## P42/nmc tetragonal ZrO₂ containing 6.25% calcium and 6.25% tungsten on the metal sites, zero pressure, one Zr₂₈Ca₂W₂O₆₄ SQS
DFT (LDA) results
remark: the same calculation in r2SCAN+rVV10 missed its lab check
mean static permittivity (at fixed strain): 36.1
lowest principal static permittivity (at fixed strain): 27.3
middle principal static permittivity (at fixed strain): 35.8
highest principal static permittivity (at fixed strain): 45.1

## Hf₀.₅Zr₀.₅O₂ (polar orthorhombic Pca2₁) doped with Gd on 6.25% of the cation sublattice and charge-balanced by vacancies on 1.56% of O sites, (111) film, equibiaxial strain +1%, one SQS realization, cell contents Hf₁₅Zr₁₅Gd₂O₆₃
r2SCAN+rVV10 results
remark: not checked against measurements
mean static permittivity (at fixed strain): 24.3
static permittivity normal to the film (at fixed strain): 23.4
mean optical permittivity: 4.83
static permittivity along the long axis a (at fixed strain): 20.7
static permittivity along b (at fixed strain): 25.6
static permittivity along the polar axis c (at fixed strain): 26.7

## HfO₂ (Pca2₁) doped with Te at 3.12% of the cation sublattice, zero pressure, one Hf₃₁TeO₆₄ SQS
DFT-HSE06 results
mean static permittivity (at fixed strain): 21.5
static permittivity along the long axis a (at fixed strain): 19.5
static permittivity along b (at fixed strain): 23.3
static permittivity along the polar axis c (at fixed strain): 21.7

## P42/nmc tetragonal Hf₀.₅Zr₀.₅O₂, Ca on 6.25% of cation sites, compensating O vacancies on 3.12% of O sites, -2% biaxial strain relative to the polar phase's (001) plane, lowest-energy orientation for this phase, one Hf₁₅Zr₁₅Ca₂O₆₂ SQS cell
DFT-PBEsol results
remark: the same calculation in r2SCAN+rVV10 missed its lab check; the tetragonal cell is distorted, and is tetragonal only on average
mean static permittivity (at fixed strain): 30.4
static permittivity normal to the film (at fixed strain, with its fourfold axis along the film's normal): 25.7
lowest principal static permittivity (at fixed strain): 24.7
middle principal static permittivity (at fixed strain): 28.5
highest principal static permittivity (at fixed strain): 38.0

## CaTiO₃ perovskite with 1 Mg on Ti sites and 1 oxygen vacancy per 8 f.u., minimum-energy configuration among those sampled, fully optimized, P1 symmetry, a ≤ b ≤ c in pseudocubic notation, monodomain, clamped-cell response at 0 K
r2SCAN+rVV10 with PBEsol's Born charges and ε∞ results
remark: this method missed its lab check; the cell is polar, so this may be a frozen ferroelectric's response; r2SCAN+rVV10 overestimates undoped CaTiO3's permittivity
mean static permittivity: 121
static permittivity along a: 105
static permittivity along b: 144
static permittivity along c: 115

## Pca2_1 HfO₂:(Gd,Ti) with 12.5% Gd and 6.25% Ti on the cation sublattice and 3.12% charge-compensating V_O on the O sublattice, zero pressure, one Hf₂₆Gd₄Ti₂O₆₂ SQS
DFT-HSE06 results
remark: the polar phase is strongly distorted
mean static permittivity (at fixed strain): 23.2
static permittivity along the long axis a (at fixed strain): 20.0
static permittivity along b (at fixed strain): 24.0
static permittivity along the polar axis c (at fixed strain): 25.4

## polar orthorhombic (Pca21) HfO2 with Y on 12.5% of the cation sites and compensating vacancies on 3.12% of the O sites, (111) film at +2% biaxial strain, one quasi-random Hf28Y4O62 cell
DFT-PBEsol results
remark: not checked against measurements
mean static permittivity (at fixed strain): 28.2
static permittivity normal to the film (at fixed strain): 28.4
mean optical permittivity: 4.97
static permittivity along the long axis a (at fixed strain): 22.6
static permittivity along b (at fixed strain): 29.0
static permittivity along the polar axis c (at fixed strain): 33.1

## P42/nmc tetragonal Hf₀.₅Zr₀.₅O₂, Sc on 6.25% of cation sites, compensating O vacancies on 1.56% of O sites, 0% biaxial strain relative to the polar phase's (001) plane, lowest-energy orientation for this phase, one Hf₁₅Zr₁₅Sc₂O₆₃ SQS cell
DFT-r2SCAN results
remark: the same calculation in r2SCAN+rVV10 missed its lab check; linear only in small fields; functionals disagree widely
mean static permittivity (at fixed strain): 100.5
static permittivity normal to the film (at fixed strain, with its fourfold axis in the film's plane): 181.2
lowest principal static permittivity (at fixed strain): 18.8
middle principal static permittivity (at fixed strain): 90.0
highest principal static permittivity (at fixed strain): 192.7

## P42/nmc tetragonal ZrO₂ containing 3.12% strontium and 3.12% molybdenum on the metal sites, zero pressure, one Zr₃₀SrMoO₆₄ SQS
DFT (LDA) results
remark: the same calculation in r2SCAN+rVV10 missed its lab check
mean static permittivity (at fixed strain): 37.2
lowest principal static permittivity (at fixed strain): 24.0
middle principal static permittivity (at fixed strain): 39.9
highest principal static permittivity (at fixed strain): 47.6

## Al-doped monoclinic ZrO₂ (P21/c) with Al on 6.25% of cation sites and charge-compensating vacancies on 1.56% of O sites, zero pressure, one Zr₃₀Al₂O₆₃ SQS
DFT-PBEsol results
mean static permittivity (at fixed strain): 19.9
lowest principal static permittivity (at fixed strain): 16.7
middle principal static permittivity (at fixed strain): 20.4
highest principal static permittivity (at fixed strain): 22.5

## polar orthorhombic (Pca21) HfO2 with In on 6.25% of the cation sites and compensating vacancies on 1.56% of the O sites, (001) film at +2% biaxial strain, one quasi-random Hf30In2O63 cell
DFT (LDA) results
remark: not checked against measurements
mean static permittivity (at fixed strain): 22.7
static permittivity normal to the film (at fixed strain): 22.7
mean optical permittivity: 5.12
static permittivity along the long axis a (at fixed strain): 20.0
static permittivity along b (at fixed strain): 25.5
static permittivity along the polar axis c (at fixed strain): 22.7

## tetragonal ZrO₂ (P42/nmc) with cation sites 6.25% occupied by Ge and O sites 1.56% vacant, uncompensated, zero pressure, one Zr₃₀Ge₂O₆₃ SQS
DFT-r2SCAN results
remark: the same calculation in r2SCAN+rVV10 missed its lab check
mean static permittivity (at fixed strain): 41.9
lowest principal static permittivity (at fixed strain): 19.8
middle principal static permittivity (at fixed strain): 49.6
highest principal static permittivity (at fixed strain): 56.3